DFT results

C20H12ClO2PS [P-1] by r²SCAN+rVV10 shifted to the HSE06 gap → onset of direct absorption at 1 per μm 3.49 eV, computed onset above band gap 0.04 eV, onset of direct absorption at 10 per μm 3.74 eV, direct absorption at 589 nm 0.00 per μm, efficiency of an ideal solar cell 0.5 μm thick by direct absorption 1.3 %
triclinic Ag3Cr(NH3)6(CN)6·2H2O [No. 2] by r²SCAN+rVV10 shifted to the HSE06 gap → onset of direct absorption at 1 per μm 4.29 eV, computed onset above band gap 0.01 eV, onset of direct absorption at 10 per μm 4.36 eV, direct absorption at 589 nm 0.00 per μm, efficiency of an ideal solar cell 0.5 μm thick by direct absorption 0.0 %
K2NaH3 [P-3m1] by r²SCAN shifted to the HSE06 gap → onset of direct absorption at 1 per μm 4.59 eV, computed onset above band gap 0.12 eV, onset of direct absorption at 10 per μm 4.69 eV, direct absorption at 589 nm 0.00 per μm, efficiency of an ideal solar cell 0.5 μm thick by direct absorption 0.0 %
rhombohedral sodium magnesium chloride NaMgCl3 [No. 148] by r²SCAN shifted to the HSE06 gap → onset of direct absorption at 1 per μm 6.79 eV, computed onset above band gap 0.01 eV, onset of direct absorption at 10 per μm 7.48 eV, direct absorption at 589 nm 0.00 per μm, efficiency of an ideal solar cell 0.5 μm thick by direct absorption 0.0 %
triclinic Nd2(C2O4)3·6H2O [No. 2] by r²SCAN+rVV10 shifted to the HSE06 gap (remark: 4f levels left out) → onset of direct absorption at 1 per μm 5.48 eV, computed onset above band gap 0.56 eV, onset of direct absorption at 10 per μm 6.28 eV, direct absorption at 589 nm 0.00 per μm, efficiency of an ideal solar cell 0.5 μm thick by direct absorption 0.0 %
triclinic Pr2(C2O4)3·6H2O [No. 2] by r²SCAN+rVV10 shifted to the HSE06 gap (remark: 4f levels left out) → onset of direct absorption at 1 per μm 5.48 eV, computed onset above band gap 0.56 eV, onset of direct absorption at 10 per μm 6.28 eV, direct absorption at 589 nm 0.00 per μm, efficiency of an ideal solar cell 0.5 μm thick by direct absorption 0.0 %
triclinic C18H24O2 [No. 2] by r²SCAN+rVV10 shifted to the HSE06 gap → onset of direct absorption at 1 per μm 3.67 eV, computed onset above band gap 0.04 eV, onset of direct absorption at 10 per μm 3.73 eV, direct absorption at 589 nm 0.00 per μm, efficiency of an ideal solar cell 0.5 μm thick by direct absorption 0.6 %
triclinic C24H20N2O10Pb2 [No. 2] by r²SCAN+rVV10 shifted to the HSE06 gap → onset of direct absorption at 1 per μm 4.67 eV, computed onset above band gap 0.09 eV, onset of direct absorption at 10 per μm 4.79 eV, direct absorption at 589 nm 0.00 per μm, efficiency of an ideal solar cell 0.5 μm thick by direct absorption 0.0 %
monoclinic C10H12CuN2O8S2 [No. 14] by r²SCAN+rVV10 shifted to the HSE06 gap → onset of direct absorption at 1 per μm 5.85 eV, computed onset above band gap 1.49 eV, onset of direct absorption at 10 per μm 6.24 eV, direct absorption at 589 nm 0.00 per μm, efficiency of an ideal solar cell 0.5 μm thick by direct absorption 0.0 %
triclinic C15H10N2OS [No. 2] by r²SCAN+rVV10 shifted to the HSE06 gap → onset of direct absorption at 1 per μm 3.08 eV, computed onset above band gap 0.01 eV, onset of direct absorption at 10 per μm 3.17 eV, direct absorption at 589 nm 0.00 per μm, efficiency of an ideal solar cell 0.5 μm thick by direct absorption 3.6 %
monoclinic CsAc2(IO6)(O2) [No. 10] by r²SCAN shifted to the HSE06 gap → onset of direct absorption at 1 per μm 4.62 eV, computed onset above band gap 1.00 eV, onset of direct absorption at 10 per μm 5.39 eV, direct absorption at 589 nm 0.00 per μm, efficiency of an ideal solar cell 0.5 μm thick by direct absorption 0.0 %
tetragonal Rb2HgCl2F2 [No. 139] by r²SCAN+rVV10 shifted to the HSE06 gap → onset of direct absorption at 1 per μm 4.78 eV, computed onset above band gap 1.16 eV, onset of direct absorption at 10 per μm 5.04 eV, direct absorption at 589 nm 0.00 per μm, efficiency of an ideal solar cell 0.5 μm thick by direct absorption 0.0 %